Calculated properties

N on Se's site next to N on Se's site in 2H-WSe2 (space group P63/mmc) (2H polytype, at the measured lattice, charge 0, Cs symmetry, local vibrational mode: the 2nd highest of 8, shared by the defect's N and N) was studied in HSE06, where its wave number within the harmonic approximation equals 609 cm⁻¹. The band of the antisymmetric Mo-O stretch of O bonded to Hf and Mo (mixed with the bend of OH bonded to two Hf; the lower in wavenumber of 2 such; one mode per cell) at the reacting site after the step O-H* + O-MoO2Cl* → (O)2MoO2* + HCl (earlier: MoO2Cl2 binds at O-H and loses Cl as HCl) on hydroxylated (1̄11) surface of monoclinic HfO₂ with 2.3 terminal OH/nm² and 2.3 bridging OH/nm² (1.3 nm² supercell) was studied in r²SCAN+rVV10 (remark: such values missed their lab check in r2SCAN+rVV10; other bonds also changed, which the equation doesn't show; the product may have lower forms), where its wave number (harmonic) equals 716 cm⁻¹. An O atom (in C3H7O; bonded to C, and to Zn of the surface; accepting 2 H bonds from O) of reacted iPrOH (split into C3H7O (on Zn) and H (on O)) on (0001) face of wurtzite-structure ZnO after hydroxylation, carrying 5.6 OH bridges per nm² (θ = 0.92 nm⁻²) was studied in HSE06 ΔSCF on r²SCAN+rVV10 geometries (remark: the slab has an unscreened polarization field; the slab's own field lowers the top's lines by roughly 0.2 eV against the substrate's; other products may be lower), where its O 1s core ionization energy (relative to the vacuum level of the surface with no adsorbate, calibrated using one experimental peak) equals 533.79 eV and its O 1s CLS relative to the substrate component equals 0.68 eV. the Si2N• dangling-bond center near the nitrided SiO₂/Si(110) interface (0.3 Å into the amorphous SiO2 from interface 2, total charge 0, reaction: N-H → bare N + H on a nearby anion) was studied in HISS + transition-state theory with a kT/h prefactor (remark: one path at one site in one model; not checked against measurements), where its base-10 logarithm of the zero-point-corrected forward rate in s⁻¹ at 125 °C equals -17.4 and its base-10 logarithm of the zero-point-corrected forward rate in s⁻¹ at 400 °C equals -4.8. the gas-phase oxidative addition Mo(C6H6)(CO)2 + CH3OH → MoH(C6H6)(CH3O)(CO)2 was studied in PBE0-D3(BJ)//ωB97X-D3(BJ) (remark: the same calculation in ωB97M-V missed its lab check on transition metals' reaction enthalpies; the path may end in a higher isomer of the product), where its H(products) − H(reactants) at 298 K equals -53.2 kJ mol⁻¹. the Si(NHSiH₃)₃-NH₂ + H2O reaction in aqueous solution (H₂PO₄⁻-assisted Si–N cleavage, silicon nitride cluster model) (associative pathway, 3 additional explicit waters, etchant concentration 1 mol/L) was studied in LC-ωPBE-D3(BJ)/SMD//B3LYP-D4 (remark: this method missed its lab check; the change with temperature is unreliable; another of the molecules may react from a side branch more easily; ωB97M-V's Si-N barriers are far below those from measured etch rates), where its decadic logarithm of the Eyring–Polanyi rate per bond in s⁻¹ at 80 °C with etchant at 1 mol dm⁻³ equals 5.2. The reaction N-H* + SiH3Cl → N-SiH3* + HCl (first ligand exchange) on β-Si₃N₄(0001) surface with 6.0 NH₂/nm² and 6.0 NH/nm² (1.50 nm² surface cell) was studied in HSE06-D3(BJ)//r²SCAN+rVV10 with a CCSD(T) cluster correction (remark: r2SCAN+rVV10 missed its lab check on barriers), where its activation energy, greatest rise from a minimum to a saddle point equals 0.68 eV, its ΔETS (vs. separated reactants) equals 0.14 eV, its Eb,rev from an intermediate state equals 0.43 eV and its effective activation barrier E_eff (maximum height of any state above any preceding state, desorption included) equals 0.68 eV. Within DD-PBE0 on HSE06 geometries, B on Al's site next to B on Al's site in wurtzite AlN (space group P63mc) (charge +1, spin 1/2, about C1 symmetry, nucleus: Al with 4 N at 1.85 to 1.96 Å, 1.96 Å from the atom with the most spin) (remark: the isotropic part lacks core polarization) is found to have an a_iso(²⁷Al) of -23.8 MHz and an axial part b of the aluminum-27 hyperfine interaction (A∥ = A_iso + 2b) of 1.01 MHz. Within harmonic transition-state theory on r²SCAN+rVV10//rev-vdW-DF2, Ir(CH₂CHCH₂)(CO)₃* dissociation to Ir(CH₂CCH₂)(CO)₃* + H* on CO/Ir(211) with 7.7 CO species/nm² (1.82 nm² surface supercell) (remark: the same calculation in rev-vdW-DF2 missed its lab check on clean surfaces' barriers; may be too fast, as any rise to the separated fragments isn't counted) is found to have a log10 of the reactive sticking coefficient at 300 °C, neglecting site blocking by the layer of 0.0. Within r²SCAN+rVV10, S-covered Ag(111) at a coverage of 1.2 S atoms/nm², starting from the clean surface (surface unit cell of 0.86 nm²) (remark: from a provisional projection) is found to have an initial-state average ICOHP of the back bonds to Ag left unbroken, for surface Ag that gains 1 added S neighbours of -0.62 eV and an ICOHP_avg,after of retained Ag–Ag back bonds for surface Ag coordinated by 1 added S of -0.55 eV. Within r²SCAN+rVV10, an ethanethiol molecule adsorbed on the clean (100) surface of TaC (0.78 intact molecules per nm²) (remark: this method missed its lab check) is found to have an electronic adsorption energy ΔE_ads, exothermic negative of -1.11 eV. the formation of H₂O and SiH(OH)₃ from H₂O₂ and SiH₂(OH)₂ in aqueous solution (undissociated solutes at 1 mol L⁻¹ in pure water, no explicit solvent molecules) was studied in r²SCAN-D4/SMD//B3LYP-D4 (remark: checked against only a few measurements), where its reaction free energy at 25 °C equals -446.3 kJ mol⁻¹.